Simulation summary

Ba$_{4}$PdRh (P2$_{1}$/c, No. 14); DFT (r2SCAN); magnetization: 0.027 T; spin polarization at E$_{F}$: -57 %
C$_{7}$H$_{3}$NO$_{4}$Pb (P2$_{1}$/c, No. 14); hybrid DFT (HSE06); theoretical lowest direct bandgap: 3.90 eV; theoretical E$_{g}$ (with SOC): 3.85 eV; theoretical lowest direct energy gap with spin–orbit effects: 3.85 eV
Y6AsO12 (R-3); DFT (r2SCAN); zz component of the Y electric-field-gradient tensor in its principal axis system: -9.45 ×10²¹ V/m²; EFG asymmetry parameter η at the Y site: 0.45; zz component of the As electric-field-gradient tensor in its principal axis system: 1.68 ×10²¹ V/m²; EFG asymmetry parameter η at the As site: 0.00; magnitude of the As quadrupole coupling constant: 12.6 MHz; highest nuclear quadrupole resonance frequency of arsenic: 6.31 MHz
ordered Sr$_{0.5}$Ca$_{0.5}$SO$_{4}$ (P$\bar{3}$m1, No. 164); DFT (r2SCAN); mean atoms-in-molecules (AIM) charge on Sr: 1.73 e; mean atoms-in-molecules (AIM) charge on Ca: 1.70 e; mean atoms-in-molecules (AIM) charge on S: 4.11 e; mean atoms-in-molecules (AIM) charge on O: -1.46 e
AsBrHg$_{3}$O$_{4}$ (P2$_{1}$3, No. 198); DFT (r2SCAN); zz component of the As electric-field-gradient tensor in its principal axis system: -4.58 ×10²¹ V/m²; EFG asymmetry parameter η at the As site: 0.00; magnitude of the As quadrupole coupling constant: 34.5 MHz; highest nuclear quadrupole resonance frequency of arsenic: 17.2 MHz; zz component of the Br electric-field-gradient tensor in its principal axis system: -4.66 ×10²¹ V/m²; EFG asymmetry parameter η at the Br site: 0.00
Br$_{6}$CsGdNa$_{2}$ (R3, No. 146); r²SCAN+rVV10; conduction-band density-of-states effective mass: 30 m_0; N$_{c}$ at 300 K: 4.2e+21 cm^-3; spacing of the two lowest conduction bands in the spin channel of the CBM: 0.03 eV; energy separation to the opposite-spin conduction band minimum: 1.18 eV; effective mass of a hole (m*$_{h}$): 3.4 m_0; density-of-states mass m$_{d}$* for holes: 12 m_0
Br$_{8}$CsMoTl$_{2}$ (P2/m, No. 10); r²SCAN+U+rVV10; abs(m$_{spin}$) on Tl (SOC): 0.17 μB; abs(m$_{spin}$) on Mo (SOC): 2.14 μB
Ba$_{6}$Pt$_{2}$Se (R3, No. 146); DFT (r2SCAN); density of states at the Fermi energy including spin-orbit interaction: 0.75 per eV per atom
La3Ag3Ga (C2/m); DFT (r2SCAN); heat of formation: -0.3 eV atom⁻¹
As$_{3}$LaRh$_{6}$Si (P$\bar{6}$m2, No. 187); DFT (r2SCAN); number of electrons in occupied 3p states per Si atom: 2.6; mean energy of the filled silicon 3p states measured from the Fermi level: -4.82 eV; number of electrons in occupied 4s states per As atom: 1.5; mean energy of the filled arsenic 4s states measured from the Fermi level: -12.21 eV; number of electrons in occupied 4p states per As atom: 3.3; mean energy of the filled arsenic 4p states measured from the Fermi level: -4.83 eV
cerium(III) vanadium(III) oxide (P2$_{1}$/c, No. 14); r²SCAN+U; Ce atomic magnetic moment μ(Ce): 0.95 μB
Pr5CuBi3 (P6_3/mcm); r²SCAN+rVV10; mass density: 8.71 g cm⁻³
F$_{6}$SnSrZn (P312, No. 149); r²SCAN shifted to the HSE06 gap; long-wavelength refractive index: 1.63; electronic dielectric constant: 2.66; refractive index at a wavelength of 589 nm: 1.66; static electronic birefringence: 0.016; refractive-index anisotropy at 589 nm: 0.015; V-number: 29
Ti2Ir2Sn (P4/mbm); DFT (r2SCAN); interband ε$_{2}$ at 3 eV: 23; interband ε$_{2}$ at 5 eV: 12
Y3Zn4Ge4 (Immm); DFT (r2SCAN); heat of formation: -0.6 eV atom⁻¹
MoSc$_{2}$ (P4/nmm, No. 129); DFT (r2SCAN); total magnetic moment per atom: 0.2 μ_B/atom
HfNi4Rh (F-43m); DFT (r2SCAN); mean atomic spin moment of nickel including its induced spin density: 0.37 μB; mean atomic spin moment of rhodium including its induced spin density: 0.38 μB
Ba2MgCu2 (R-3m); r²SCAN+rVV10; zz component of the Ba electric-field-gradient tensor in its principal axis system: -0.72 ×10²¹ V/m²; EFG asymmetry parameter η at the Ba site: 0.00; magnitude of the Ba quadrupole coupling constant: 4.12 MHz; highest nuclear quadrupole resonance frequency of barium: 2.06 MHz; zz component of the Mg electric-field-gradient tensor in its principal axis system: 2.47 ×10²¹ V/m²; EFG asymmetry parameter η at the Mg site: 0.00
BaOs$_{2}$Si$_{2}$ (Fddd, No. 70); DFT (r2SCAN); DOS(E$_{F}$): 0.25 per eV per atom
AmO$_{6}$SbSr$_{2}$ (P2$_{1}$/c, No. 14); DFT (r2SCAN); energy above the hull (EAH): 0.0 meV per atom; cohesive energy: 5.28 eV atom⁻¹; mass density: 7.19 g cm⁻³; E$_{form}$ (SOC): -2.742 eV atom⁻¹
CoLiNaO$_{3}$ (C2/c, No. 15); r²SCAN+U shifted to the HSE06 gap; theoretical absorption onset energy minus bandgap: 0.07 eV; direct absorption edge (α = 10 μm⁻¹): 2.37 eV; α at 589 nm (direct transitions only): 0.00 per μm; ideal solar cell efficiency for a 0.5 μm thick absorber with direct absorption only: 15.0 %
ordered Zr$_{3}$In$_{0.5}$Al$_{0.5}$ (P4/mmm, No. 123); DFT (r2SCAN); nearest-neighbour bond length d(Zr–Al): 3.09 Å; Zr–Zr nearest-neighbor distance: 3.09 Å; nearest-neighbour bond length d(Zr–In): 3.13 Å
FeFrI$_{3}$ (C2/c, No. 15); r²SCAN+U+rVV10 shifted to the HSE06 gap; long-wavelength refractive index: 2.03; electronic dielectric constant: 4.10; refractive index at a wavelength of 589 nm: 2.10; static electronic birefringence: 0.044; refractive-index anisotropy at 589 nm: 0.059; V-number: 19
Ni$_{4}$Pt$_{7}$ (P$\bar{1}$, No. 2); DFT (r2SCAN); Pt–Pt nearest-neighbor distance: 2.62 Å; nearest-neighbour bond length d(Ni–Pt): 2.63 Å
CaRh$_{2}$Sn$_{2}$ (P4/nmm, No. 129); DFT (r2SCAN); V/N: 21 Å^3/atom
BaBi$_{2}$Rh$_{2}$ (Fddd, No. 70); r²SCAN+rVV10; orbital-resolved DOS at E$_{F}$ for Ba 5d (eV⁻¹ per Ba atom): 0.42; orbital-resolved DOS at E$_{F}$ for Rh 4d (eV⁻¹ per Rh atom): 0.92; orbital-resolved DOS at E$_{F}$ for Bi 6s (eV⁻¹ per Bi atom): 0.055; orbital-resolved DOS at E$_{F}$ for Bi 6p (eV⁻¹ per Bi atom): 0.44
Ag2Zn9Ga (P4/mmm); DFT (r2SCAN); zz component of the Ag electric-field-gradient tensor in its principal axis system: -1.24 ×10²¹ V/m²; EFG asymmetry parameter η at the Ag site: 0.00; zz component of the Ga electric-field-gradient tensor in its principal axis system: 1.45 ×10²¹ V/m²; EFG asymmetry parameter η at the Ga site: 0.00; magnitude of the Ga quadrupole coupling constant: 5.99 MHz; highest nuclear quadrupole resonance frequency of gallium: 3.00 MHz
CNZr$_{6}$ (P$\bar{3}$1c, No. 163); DFT (r2SCAN); intraband plasma frequency: 2.30 eV; Fermi-surface rms average of v$_{F}$: 2.14 ×10⁵ m/s; resistivity–mean free path product (ρλ): 21.2 ×10⁻¹⁶ Ω m²; minimum plasma frequency: 2.25 eV; maximum plasma frequency: 2.39 eV; ρ$_{0λ}$ along the best axis: 20.3 ×10⁻¹⁶ Ω m²
CuRh$_{2}$Y$_{3}$ (P4/mmm, No. 123); DFT (r2SCAN); average Bader volume of Y: 15.2 Å³; average Bader volume of Rh: 26.1 Å³; average Bader volume of Cu: 23.8 Å³
AlCa$_{2}$Pt$_{4}$Zn$_{3}$ (P$\bar{4}$m2, No. 115); DFT (r2SCAN); R(450 nm): 57 %; R(550 nm): 66 %; R(633 nm): 68 %; R(650 nm): 67 %
Se$_{2}$SnY$_{3}$ (C2/c, No. 15); r²SCAN+rVV10; zz component of the Sn electric-field-gradient tensor in its principal axis system: -1.15 ×10²¹ V/m²; EFG asymmetry parameter η at the Sn site: 0.48
In$_{2}$Pd (Fm$\bar{3}$m, No. 225); DFT (r2SCAN); V/N: 22 Å^3/atom